## am-InGaZnO₄, In atom (bonded to 6 O; 3.79 Å from the defect) at interstitial H (charge +1; as a hydroxyl; nearest metals In at 2.4 Å, In at 2.6 Å, Ga at 2.9 Å, In at 3.0 Å and Ga at 3.1 Å)
HSE06 on r2SCAN geometries results
remark: such values missed their lab check, which had only other elements; a learned potential made the glass
indium-115 quadrupolar coupling C_Q: -66 MHz

## β-gallium oxide, oxygen monovacancy adjacent to an oxygen monovacancy (V_O–V_O), at O sites with 3 Ga neighbors (average 1.91 Å) and 3 Ga neighbors (average 1.87 Å), spin moment 1 μB in the +3 charge state and 0 μB in the +2 charge state, with the +3 charge state in a metastable structure
HISS results
remark: one charge is never the lowest (negative U); the pair isn't bound at some charges; this method missed its lab check
ε(3+/2+) − E_v: 1.45 eV
E_c − ε(3+/2+): 3.94 eV